With DFT (r2SCAN), we obtain for rhombohedral AlIr2ReY4CaH24 (R3m) an energy relative to competing phases of 25 meV per atom and an energy of cohesion of 3.56 eV atom⁻¹.
Calculations on InTaWAsSe2 (P3m1) with r2SCAN+rVV10 (remark: with spin-orbit coupling) yield an energy relative to competing phases of 132 meV per atom.
Calculations on tetragonal Al2Os2RuGe3 (P-4n2) with DFT (r2SCAN) yield an energy relative to competing phases of 46 meV per atom.
Calculations on BaSr6PbBe4Ti7O26 (Cm) with DFT (r2SCAN) yield an energy relative to competing phases of 48 meV per atom.
Calculations on rhombohedral Rh2GaFeO6 (R3) with r2SCAN+U yield an energy relative to competing phases of 63 meV per atom.
With r2SCAN+rVV10, we obtain for Cs3TaTe2S2 (Pnma) an energy relative to competing phases of -4 meV per atom.
With DFT (r2SCAN), we obtain for hexagonal Sn3Nb2Zr3 (P6_3/mcm) an energy relative to competing phases of 4 meV per atom and a total DOS at the Fermi energy of 0.66 per eV per atom.
Calculations on tetragonal MgLa3 (I4/mmm) with DFT (r2SCAN) yield an energy relative to competing phases of 35 meV per atom and a total DOS at the Fermi energy of 1.18 per eV per atom.
With DFT (r2SCAN), we obtain for tetragonal Zr4SrBa3O12 (P4_2/nmc) an energy relative to competing phases of 10 meV per atom.
Calculations on triclinic Al2Sc5LuLa8O24 (P-1) with DFT (r2SCAN) yield an energy relative to competing phases of 30 meV per atom and an energy of cohesion of 7.02 eV atom⁻¹.
With DFT (r2SCAN), we obtain for cubic Ni2TlO4 (Fd-3m) an energy relative to competing phases of 19 meV per atom and a total DOS at the Fermi energy of 0.22 per eV per atom.
Calculations on LiCuFeSnS4 (I-4) with DFT (r2SCAN) yield an energy relative to competing phases of 27 meV per atom.